Within r2SCAN+rVV10, the (001) surface of Tl3PS4 [Pnma] (ending in S over 2 Tl) is found to have a surface formation energy of 0.35 J m⁻². The (100) surface of HgAl2Te4 [I-4] (ending in Te over half a plane of Te and HgAl2, from the bulk band edges) was studied in HSE06, where its electron affinity χ equals 4.25 eV. A random alloy of Mg0.25Ti0.75B2 [P6/mmm, No. 191] was studied in r2SCAN, where its mean separation between nearest-neighbor titanium and boron atoms equals 2.40 Å and its mean separation between nearest-neighbor magnesium and boron atoms equals 2.42 Å. The point defect Va(Ba) in Ba4Zr3O10 [I4/mmm, No. 139] (4e site (0, 0, 0.3)) was studied in r2SCAN with HSE06 band edges (remark: further charges may be stable), where its transition level (+2/-1) above E_v equals 0.30 eV, its transition level (+2/-1) below E_c equals 4.38 eV, its double acceptor level (-1/-2) above E_v equals 0.86 eV and its double acceptor level (-1/-2) below E_c equals 3.83 eV. Within HSE06, a nearest-neighbor Ga(Si)–Va(Si) pair in 4H-SiC (remark: Ga_Si–v_Si(-1) can rearrange into a lower defect; Ga_Si–v_Si can rearrange into a lower defect) is found to have a double acceptor level (-1/-2) above E_v of 1.71 eV and a double acceptor level (-1/-2) below E_c of 1.43 eV. The (10-11) surface plane of BaSi2 [P6/mmm, No. 191] (terminated by Si over Ba) was studied in r2SCAN, where its surface relaxation Δz of the outer Si atoms (relative to the slab center, outward positive) equals -0.08 Å. The (101) surface of Pd4Sb [I4/m] (ending in Pd over Pd and Sb) was studied in r2SCAN, where its surface formation energy equals 1.41 J m⁻². B vacancy in BaBPO5 [P3221] was studied in HSE06 (remark: further charges may be stable), where its triple acceptor level (-2/-3) above E_v equals 2.88 eV and its triple acceptor level (-2/-3) below E_c equals 4.65 eV. The point defect Zr(Sc) in ScSb3Te6 [R-3m, No. 166] was studied in HSE06 (remark: further charges may be stable), where its ZPL (h⁺ capture at q = 0) equals 0.83 eV, its relaxation energy E_rel (hole capture, initial charge 0) equals 0.10 eV, its emission peak energy for radiative hole capture in charge state 0 equals 0.72 eV and its spectral width of the emission at T = 300 K (h⁺ capture, initial q = 0) equals 0.17 eV. A nearest-neighbor C(O)–Va(O) pair in monoclinic HfO2 was studied in r2SCAN (remark: C_O–v_O(+8) may not be converged; the host may rearrange around C_O(+6); C_O(+6) may not be converged), where its E_bind for (C(O)-Va(O))^+8 from C(O)^+6 + Va(O)^+2 (positive = bound) equals -2.30 eV. The point defect Se(I) in rhombohedral BiI3 (reservoirs: phases into which the host would decompose) was studied in r2SCAN+rVV10 with HSE06 band edges, where its formation energy in the +3 charge state with the Fermi level at the valence band maximum equals -0.07 eV, its formation energy in the +2 charge state with the Fermi level at the valence band maximum equals 0.70 eV, its formation energy in the +1 charge state with the Fermi level at the valence band maximum equals 1.11 eV, its formation energy in the 0 charge state with the Fermi level at the valence band maximum equals 1.22 eV and its formation energy in the -1 charge state with the Fermi level at the valence band maximum equals 2.24 eV. H hopping between interstitial positions in monoclinic ZrO2 (singly positive) was studied in r2SCAN, where its energy barrier for migration within the (1 0 0) plane equals 0.48 eV and its upper bound to the energy barrier for migration in three dimensions equals 1.42 eV.